Calculated properties

cubic titanium cobalt iridium phosphide Ti4Co3IrP4 (space group P-43m) by HSE06 => enthalpy of formation -1.01 eV per atom
tetragonal GeZr3O8 (space group P-4m2) by LDA (remark: doubtful: it includes the strain energy of another functional's geometry) => enthalpy of formation -3.26 eV per atom
triclinic ordered LiIn0.5Ga0.5SeTe (space group P1) by PET-OMAD-S (machine-learned potential) => enthalpy of formation -0.68 eV per atom
rhombohedral In7N2P2Sb3 (space group R3m) by PBEsol => enthalpy of formation 0.15 eV per atom
Ta2W3N5 (space group Amm2) by r2SCAN => enthalpy of formation -0.64 eV per atom
Cd2HgZnS4 (space group Cm) by SevenNet-0 (machine-learned potential) => enthalpy of formation -0.54 eV per atom
HfTiW2Si4 (space group Pmmm) by PBEsol => enthalpy of formation -0.25 eV per atom
hexagonal cesium hafnium iodide CsHfI3 (space group P63/mmc) by LDA => enthalpy of formation -1.41 eV per atom
orthorhombic Ga7N3As3Sb (space group Imm2) by LDA (remark: doubtful: it includes the strain energy of another functional's geometry) => enthalpy of formation -0.25 eV per atom
rhombohedral strontium telluride Sr4Te3 (space group R-3m) by HSE06 => enthalpy of formation -1.63 eV per atom
cubic Cs-Ga compound CsGa6 (space group Pm-3m) by SevenNet-l3i5 (machine-learned potential) => enthalpy of formation 0.02 eV per atom
tetragonal Mn-Ir-Cu-Cd compound MnIr4CuCd2 (space group P4/mmm) by PBEsol (remark: doubtful: it relaxed to a cell whose proportions differ from the given one's by over 8%) => enthalpy of formation 0.26 eV per atom
Cu3CS4 (space group I-42m) by r2SCAN => enthalpy of formation -0.07 eV per atom
orthorhombic Ba2SnSeS6 (space group Pmn21) by r2SCAN => enthalpy of formation -1.07 eV per atom
AcOH (space group R-3m) by r2SCAN => enthalpy of formation -2.39 eV per atom
rhombohedral ordered Mo0.5W0.5Ru3Ge4 (space group R3) by mBEEF (remark: doubtful: it includes the strain energy of another functional's geometry) => enthalpy of formation -0.24 eV per atom
rhombohedral ordered Mg0.5Hg0.5S0.75Se0.25 (space group R3m) by PBEsol => enthalpy of formation -0.75 eV per atom
tetragonal tantalum aluminum germanide Ta4AlGe (space group I422) by HSE06 => enthalpy of formation -0.37 eV per atom
monoclinic ordered Cd0.2Mg0.8Se0.3S0.1Te0.6 (space group Pm) by PBEsol => enthalpy of formation -0.87 eV per atom
monoclinic Ba5BiSbO2 (space group Cm) by PBEsol => enthalpy of formation -1.72 eV per atom
PbSi2Ge3 (space group C2221) by LAK (remark: doubtful: it includes the strain energy of another functional's geometry) => enthalpy of formation 0.18 eV per atom
tetragonal Nb-Mo-Ru compound Nb3MoRu2 (space group P4/mmm) by BEEF-vdW => enthalpy of formation -0.23 eV per atom
Cs6RbKCu4P4 (space group Cm) by PBEsol => enthalpy of formation -0.29 eV per atom
rhombohedral Fe-Co-Sn compound Fe2Co2Sn (space group R-3m) by LDA => enthalpy of formation 0.04 eV per atom